Calculated properties

According to RPBE, a regular Hf-O bond near the interface of HfO2/nitrided SiO2 on Si(001) (1.1 Å into the amorphous SiO2 from interface 2, the first interface of SiO2 with HfO2, total charge 0, reaction: Hf-O + HF → Hf-F + H-O) (remark: one path at one site in one model; may include a change elsewhere in the stack; not checked against measurements) has an energy of the initial state relative to the neutral site alone and HF in the gas of 0.12 eV.

According to RPBE, a regular bond between Hf and O near the interface of amorphous HfO$_2$ on monolayer MoS$_2$ (2.1 Å into the amorphous HfO2 from interface 1, total charge 0, reaction: Hf-O + HF → Hf-F + H-O) (remark: one path at one site in one model; the start was held apart, and is no minimum; not checked against measurements) has an energy of the initial state relative to the neutral site alone and HF in the gas of 1.15 eV.

According to r2SCAN+rVV10, O-vacancy defect near the interface of an amorphous HfO$_2$ film on amorphous SiO$_2$ (model #2) (1.2 Å into the amorphous SiO2 from interface 1, total charge 0, reaction: Si-Si + HF → Si-F + H-Si) (remark: one path at one site in one model; an end point may not be fully relaxed; may include a change elsewhere in the stack; the reactants have a lower arrangement; not checked against measurements) has an energy of the initial state relative to the neutral site alone and HF in the gas of -0.55 eV.

At the HSE06 level, O vacancy close to the Si(001)/SiO$_2$ interface (0.1 Å into the Si from interface 1, total charge 0, reaction: Si-Si + HF → Si-F + H-Si) (remark: one path at one site in one model; not checked against measurements) shows an energy of the initial state relative to the neutral site alone and HF in the gas of -0.26 eV, an energy of the transition state relative to the neutral site alone and HF in the gas of 1.34 eV and an energy of the final state relative to the neutral site alone and HF in the gas of -0.67 eV.

According to HISS, a regular near-interface Ge–Ge bond in GeO$_2$/Ge(001) model 2 (0.0 Å into the Ge from interface 1, total charge 0, reaction: Ge-Ge + HF → Ge-F + H-Ge) (remark: one path at one site in one model; may include a change elsewhere in the stack; not checked against measurements) has an energy of the initial state relative to the neutral site alone and HF in the gas of -0.14 eV and an energy of the transition state relative to the neutral site alone and HF in the gas of 1.95 eV.